Si(100)-(2×1):Cl with one Cl on each dimer atom, etch step (*Si)SiCl3 + HCl(g) → *SiH + SiCl4(g) (HCl breaking the last Si-Si back bond; once the site has reacted with 2 Cl2; Ge in place of one of the site's Si neighbours), 1.18 nm² surface cell / HSE06-D3(BJ)//r2SCAN+rVV10 with a ωB97M-V cluster correction (remark: not checked against measurements; includes the strain of a crowded layer) / adsorption energy before reaction (negative if bound): -0.20 eV
amorphous SiO2 surface with 4.1 OH nm⁻², etch step (*O)2SiF2 + HF(g) → (*O)SiF3 + *OH (HF breaking the Si-O back bond, with a neighbouring group of the surface as the proton's relay; once the site has reacted with 1 HF), Si site, starting bonds (Å): F 1.57, F 1.58, O 1.59, O 1.61, cell 1.45 nm² / rev-vdW-DF2//r2SCAN+rVV10 (remark: not checked against measurements; one patch of a glass that a learned potential made; one site of one small amorphous model; the surface is metastable, as it has a lower form) / adsorption energy before reaction (negative if bound): -0.61 eV / reaction energy (from the separated reactants to the product): -0.36 eV / reaction energy (from the separated reactants to the product, at the best site found): -0.62 eV
clean 2×1 Si(001) with all top-layer sites occupied by germanium, reaction Si2H6(g) → Si2H5* + H* (dissociative adsorption) at the two atoms of one dimer (bare Ge and bare Ge), 2.36 nm² surface cell / HSE06-D3(BJ)//r2SCAN+rVV10 (remark: not checked against measurements) / adsorption energy before reaction (negative if bound): -0.75 eV / reaction energy (from the separated reactants to the product): -2.01 eV
HfF4(100) with one added HfF4 unit, ligand transfer F* + Al(CH3)3 → CH3* + AlF(CH3)2, which hands CH3 to the added Hf atom (originally bonded to 6 F), 1.52 nm² cell / HSE06-D3(BJ)//r2SCAN+rVV10 (remark: not checked against measurements) / adsorption energy before reaction (negative if bound): -1.44 eV / reaction energy (from the separated reactants to the separated products): 0.17 eV / reaction energy (from the separated reactants to the adsorbed products, before desorption): -1.83 eV / desorption energy of the gaseous product: 2.01 eV
bare Ge(001)-(2×1) surface, biaxial strain −3.0%, reaction SiH3CH3(g) → SiH2CH3* + H* (dissociative adsorption) at the two atoms of one dimer (bare Ge and bare Ge), 2.41 nm² surface cell / RPBE//r2SCAN+rVV10 (remark: not checked against measurements) / adsorption energy before reaction (negative if bound): 0.20 eV / reaction energy (from the separated reactants to the product): -0.73 eV
β-Si3N4(0001) with mixed NH2 (6.0 per nm²) and NH (6.0 per nm²) termination, reaction N-SiH(NMe2)2* + N2H4 → N-SiH(NMe2)(NHNH2)* + HNMe2 (co-reactant's ligand exchange; following N-H* + SiH(NMe2)3 → N-SiH(NMe2)2* + HNMe2; the grafted Si is bonded to one NH of the surface), 1.50 nm² surface cell / r2SCAN+rVV10 (remark: not checked against measurements) / adsorption energy before reaction (negative if bound): -0.52 eV / reaction energy (from the separated reactants to the separated products): 0.14 eV / reaction energy (from the separated reactants to the separated products, at the best site found): -0.07 eV / reaction energy (from the separated reactants to the adsorbed products, before desorption): -0.26 eV / desorption energy of the gaseous product: 0.40 eV
amorphous HfO2 with 6.7 F per nm², ligand transfer F* + Zn(CH3)2 → CH3* + ZnF(CH3), which hands CH3 to a top Hf atom (originally bonded to 5 F and 1 O), 1.19 nm² cell / rev-vdW-DF2//r2SCAN+rVV10 (remark: not checked against measurements; one patch of a glass that a learned potential made; the surface is metastable, as it has a lower form) / adsorption energy before reaction (negative if bound): -0.64 eV / reaction energy (from the separated reactants to the separated products): 1.14 eV / reaction energy (from the separated reactants to the adsorbed products, before desorption): 0.31 eV / desorption energy of the gaseous product: 0.82 eV
otherwise H-covered 4H-SiC(000-1), reaction C2H4(g) → C2H4* (addition to dangling bonds; one C atom bonds to the bare site) at a bare C atom, H on an adjacent C, 0.98 nm² surface cell / HSE06-D3(BJ)//r2SCAN+rVV10 (remark: not checked against measurements) / adsorption energy before reaction (negative if bound): -0.26 eV / reaction energy (from the separated reactants to the product): -1.02 eV
clean GaN (10-10) facet, reaction Ga(CH3)3(g) → Ga(CH3)2* + CH3* (dissociative adsorption; Ga(CH3)2 goes to the N atom and CH3 to the Ga atom) at two top atoms that surface each other across a trough (bare Ga and bare N), 1.32 nm² surface cell / rev-vdW-DF2//r2SCAN+rVV10 (remark: not checked against measurements) / adsorption energy before reaction (negative if bound): -1.35 eV / reaction energy (from the separated reactants to the product): -1.73 eV